## low-density a-InGaZnO₄ model with ρ = 4.75 g·cm⁻³, O atom (bonded to 1 In, 1 Ga and 1 Zn; to 1 In, 1 Ga and 2 Zn without the defect; 2.65 Å from the defect) at an O vacancy holding one H (charge +1; as H on metal; the missing O was bonded to 1 In, 1 Ga and 1 Zn; nearest metals In at 2.0 Å, Zn at 2.0 Å, Ga at 3.4 Å, In at 3.6 Å and Zn at 4.1 Å)
LAK on r2SCAN geometries results
remark: such values missed their lab check; a learned potential made the glass; the sign means little, as η is near 1
¹⁷O NMR quadrupolar coupling parameter C_Q: -3.11 MHz